DFT results

Q: What does HISS give for the vacancy–arsenic complex (VC–AsSi) in 4H-carborundum in P6_3mc (on the hexagonal site of C and the hexagonal site of Si, net spin 1 μB at charge +2 and 0 μB at charge +1) (remark: this method missed its lab check)?
A: The transition level above valence band (+2/+1) is 1.20 eV and the transition level below conduction band (+2/+1) is 2.48 eV.

Q: What does HSE06 ΔSCF on r2SCAN geometries give for an O atom (neighbours Ga at 1.93 Å (which has 5 O), Zn at 1.98 Å (4 O), In at 2.20 Å (6 O), In at 2.26 Å (5 O); 2.48 Å from the defect) at an O vacancy holding one H (charge +1; as H on metal; the missing O was bonded to 3 In and 1 Zn; nearest metals In at 2.1 Å, In at 2.3 Å, Zn at 2.3 Å, In at 2.4 Å and Zn at 3.2 Å) in amorphous In-Ga-Zn oxide (In:Ga:Zn = 4:2:3) (remark: not checked against measurements; a learned potential made the glass; without the cell's charged background, about 0.2 eV higher per unit of positive charge)?
A: The core-level O 1s binding-energy shift (relative to its element's mean in the defect-free film) is -0.05 eV.

Task: estimate the optB88-vdW//rev-vdW-DF2 result for the reaction Ru(C2H5)Cp(CO)2(g) + 16/3 O3(g) → Ru(s) + 9 CO2(g) + 5 H2(g) (remark: this method missed its lab check, putting depositions too far uphill).
Answer: electronic reaction energy -39.54 eV, reaction free energy with each gas at 1 bar (200 °C) -44.59 eV, reaction free energy with each gas at 1 bar (300 °C) -45.51 eV and reaction free energy with each gas at 1 bar (400 °C) -46.43 eV

Task: estimate the RPA@PBEsol//r2SCAN+rVV10 result for HF adsorbed on amorphous SiO2 with 2.1 OSiMe3 and 2.1 OH per nm² (coverage 0.69 per nm², intact) (remark: not checked against measurements; distant slab atoms move, so it may depend on the cell's size; one small patch, and a learned potential made the glass; the surface is metastable, as it has a lower form).
Answer: adsorption energy (negative if bound) -0.43 eV